Simulation summary

## OH-terminated α-cristobalite SiO2(101) bearing 4.9 single Si–OH groups per square nanometer, O atom (in C4H13N2O3Si; bonded to H and O; accepting an H bond from O, donating an H bond to O) of the adsorbed product of the step O-SiH(NMe2)2* + O3 → O-Si(NMe2)2(OOOH)* (earlier: SiH(NMe2)3 binds at O-H and loses NMe2 as HNMe2), coverage 0.61 per nm²
PBEsol ΔSCF on r²SCAN+rVV10 geometries results
remark: not checked against measurements; the product may have lower forms; less sure, as electrons probably drifted into a level that the hole pulls down
core-level O 1s binding-energy shift (relative to O bonded to O in gaseous O3): -2.03 eV

## HfO2 (monoclinic, (001) orientation) between TiN(111) electrode layers, O atom (bonded to 3 Hf at 2.01 to 2.12 Å; 2.4 Å from the defect's centre; 3.2 Å into the monoclinic HfO2(001) from the electrode's outer plane) at interstitial H (0.9 Å outside the electrode's outer plane) in a stack
LAK ΔSCF on r²SCAN geometries results
remark: atoms' shifts narrowly missed their lab check; one small model of the interface; the shift's zero is unsure by a few tenths of an eV
core-level O 1s binding-energy shift (relative to the mean line 3 to 5.5 Å from the metal in the monoclinic HfO2(001) without the defect): -0.20 eV

## amorphous oxide with a metal composition of In:Ga:Zn = 2:1:2, O atom (neighbours Zn at 1.86 Å (which has 4 O), Zn at 1.95 Å (4 O), In at 2.02 Å (5 O); 2.81 Å from the defect) at an O vacancy holding one H (charge -1; as H on metal; the missing O was bonded to 1 Ga and 3 Zn; nearest metals Zn at 1.7 Å, Ga at 2.1 Å, Zn at 2.5 Å, Zn at 2.8 Å and In at 2.8 Å)
r²SCAN ΔSCF results
remark: not checked against measurements; a learned potential made the glass; it may ionize in a larger cell; metals trap two of the electrons, and in HSE06 such forms are almost never as stable as charge +1; without the cell's charged background, about 0.2 eV higher per unit of positive charge
core-level O 1s binding-energy shift (relative to its element's mean in the defect-free film): -0.23 eV

## m-HfO2, Hf-site In next to Hf-site Al (InHf–AlHf), charge -2, atom: O with 1 Al at 1.86 Å, 1 Hf at 2.08 Å and 1 In at 2.16 Å, 1.9 Å from the defect
PBEsol ΔSCF on r²SCAN geometries results
remark: such values missed their lab check
core-level O 1s binding-energy shift (relative to the same site in the perfect crystal): -0.88 eV
core-level O 1s binding-energy shift (relative to the mean over O's sites in the perfect crystal): -1.11 eV